First-principles data

compound & case & functional & remark & result \\
\hline
vapor-phase elimination of atomic H from SnH$_3$(SiH$_3$) to give SnH$_2$(SiH$_3$) & - & PBE0-D3(BJ)//ωB97X-D3(BJ) & not checked against measurements & ΔE$_{diss}$(0 K) 3.02 eV \\
SnO2 (P42/mnm) with Mo on 2.08% of the Sn sites (5.7×10²⁰ cm⁻³) & periodic array of neutral dopants, at the undoped r2SCAN lattice, no spin-orbit coupling & DFT (r2SCAN) & not checked against measurements; dopant states pin the Fermi level, so the carrier count is an estimate & theoretical mean energy of the majority-spin Mo d level in the gap (above the valence band edge) 1.27 eV; theoretical bottom of the majority-spin Mo d level in the gap (above the valence band edge) 1.26 eV; theoretical top of the majority-spin Mo d level in the gap (above the valence band edge) 1.27 eV; filling of the majority-spin Mo d level in the gap 100 %; share on Mo of the majority-spin Mo d level in the gap 76 % \\
YF$_3$ (010) & reaction Y(CH3)2* + F* → Y vacancy + YF(CH3)2(g) at a top Y atom (originally bonded to 8 F), 1.66 nm^2 surface supercell & HSE06-D3(BJ)//r2SCAN+rVV10 & not checked against measurements & E$_{des}$(etch product) 5.58 eV \\
baddeleyite-type HfO$_2$ & nitrogen substitutional on oxygen, O site with 3 Hf ligands, mean bond length 2.08 Å, net spin moment 0 μB when the charge is +3 and 1 μB when it is +2, metastable geometry at charge +3 & hybrid DFT (HSE06) & one charge is never the lowest (negative U); a lower electronic state was found; the host also self-traps holes; such energies were too low in their lab check & vertical optical ionization energy, hole to the valence band, initial charge state +3 1.94 eV \\
dissociation of adsorbed C$_6$H$_6$ into adsorbed cyclo[CCHCHCHCHCH] and adsorbed H on Rh(211) & - & rev-vdW-DF2 & - & d(C–H) at the transition state for the bond being cleaved 1.58 Å; magnitude of the imaginary vibrational wavenumber at the saddle point, slab kept rigid 815 cm⁻¹; net atomic Bader charges summed over the adsorbate in the transition state -0.26 e; ZPE correction to the forward barrier -0.20 eV \\
H-terminated Si(100)-(2×1) (one H per dimer atom) & C atom (in C3CoNO4; bonded to O and Co; one of 3 alike) of reacted Co(CO)3(NO) (inserted into a surface Si-Si bond), areal coverage of 0.85 per square nanometer & PBEsol ΔSCF on r2SCAN+rVV10 geometries & its lab check passed, but had no case like this; other products may be lower; less sure, as electrons probably drifted into a level that the hole pulls down & C 1s BE (vs. E$_{vac}$ of the adsorbate-free surface, one-point calibration to experiment) 291.49 eV \\
amorphous SiO2 with 4.1 OH per nm² & reaction O-H* + AsH3 → O-AsH2* + H2, 1.45 nm² cell & r2SCAN+rVV10 & not checked against measurements; one patch of a glass that a learned potential made; the slab has a lower form & energy change of reaction from isolated reactants to adsorbed products 0.22 eV; overall reaction energy, separated reactants to separated products 0.31 eV; desorption energy of the gaseous by-product 0.09 eV \\
Ga-Zn-O in the amorphous phase (Ga:Zn at. ratio 1:2) & H atom (neighbours Zn at 1.60 Å (which has 3 O), Zn at 1.64 Å (2 O); nearest O at 2.41 and 2.91 Å) at interstitial H (charge -1; as H on metal; nearest metals Zn at 1.6 Å, Zn at 1.6 Å, Zn at 2.6 Å, Zn at 2.8 Å and Zn at 3.5 Å) & DFT (r2SCAN) & such values missed their lab check, which had only other elements; a learned potential made the glass; usually not the lowest form at this charge; includes a lasting rearrangement of the glass & quadrupolar coupling C_Q(²H) 0.057 MHz; quadrupolar asymmetry 0.88 \\
tetragonal (P42/nmc) HfO2 with Gd on 6.25% of the cation sites, Si on 3.12% of the cation sites and compensating vacancies on 1.56% of the O sites & stress-free, one quasi-random Hf29Gd2SiO63 cell & DFT-PBEsol & not checked against measurements & shortest lattice parameter of the pseudocubic cell 5.070 Å; middle pseudocubic lattice parameter 5.070 Å; max(a$_{pc}$, b$_{pc}$, c$_{pc}$) 5.139 Å \\
InGaZnO$_4$ in a low-density amorphous state at 4.75 g/cm³ & In atom (bonded to 5 O; 3.92 Å from the defect) at an O vacancy (charge 0; the missing O was bonded to 1 In, 2 Ga and 1 Zn; nearest metals Ga at 1.6 Å, In at 2.1 Å, Ga at 2.2 Å, Zn at 2.5 Å and Ga at 2.9 Å) & DFT (r2SCAN) & such values missed their lab check, which had only other elements; a learned potential made the glass & ¹¹⁵In C_Q -189 MHz; quadrupolar asymmetry 0.84 \\
one Bi atom on free-standing pristine monolayer 1T-SnS2 & - & rev-vdW-DF2 on r2SCAN+rVV10 geometries & the same calculation in r2SCAN+rVV10 missed its lab check; may not be converged & depth of the deepest binding site below the free-atom energy (positive if bound) 1.97 eV; saddle-point energy for permeation relative to the free atom 1.68 eV \\
W in place of one Sc atom 2.6 Å below the Al/Sc-terminated Al3Sc(111) surface & - & rev-vdW-DF2 & - & signed vertical distance of W above the clean slab's top atoms -2.81 Å; displacement Δr of W from its nominal lattice site 0.22 Å; closest tungsten–aluminum contact distance 2.70 Å; partial charge on W from Bader analysis -2.14 e; maximum displacement of the host atoms 0.15 Å \\
electron-impact cracking of BFI gas to BI⁺ + F + 2e⁻ & - & PBE0-D3(BJ)//ωB97X-D3(BJ) & not checked against measurements & thermochemical onset at 0 K 14.86 eV \\
lone chromium atom on a free-standing one-layer 1H-MoS$_2$ membrane with a small pore of two neighbouring missing S columns & - & HSE06+rVV10 on r2SCAN+rVV10 geometries & the same calculation in r2SCAN+rVV10 missed its lab check & depth of the deepest binding site below the free-atom energy (positive if bound) 3.19 eV; saddle-point energy for permeation relative to the free atom -0.76 eV; most favourable site energy, adatom on the perfect sheet taken as zero -1.98 eV; E$_{TS}$ for penetration vs. adatom on the pristine sheet 0.45 eV \\
gaseous RhI2⁻ & triplet, anion of: rhodium diiodide & r2SCAN-D4//ωB97X-D3(BJ) & the singlet is spin-contaminated, so the true gap is probably about twice this & singlet–triplet electronic energy gap (E$_S$ − E$_T$) 0.50 eV \\
the aqueous reaction H2O + Ga(OH)2(SbH2)(H2O) → Ga(OH)3(H2O) + SbH3 & undissociated molecules at 1 mol/L in pure water, no explicit solvent & DLPNO-CCSD(T)/CBS//B3LYP-D4 plus ωB97M-V/SMD solvation & checked against only a few measurements & Gibbs free energy of reaction at 25 °C 2.2 kJ mol⁻¹ \\